Calculated properties

Task: estimate the rev-vdW-DF2 on r²SCAN+rVV10 geometries result for one CO molecule in amorphous phase of SiO2 (closest guest–host pair C···O at 2.74 Å, in one cell's bottleneck, bounded by a ring of 9 Si plus 9 O and centred 2.56 Å from the nearest atom of the glass without the guest) (remark: not checked against measurements; a learned potential made the glass).
Answer: E_a for permeation (highest transition state on the easiest route through the glass vs. the free gas) 0.09 eV and activation energy for diffusion, from the most stable site to the top of the easiest path through the glass 0.36 eV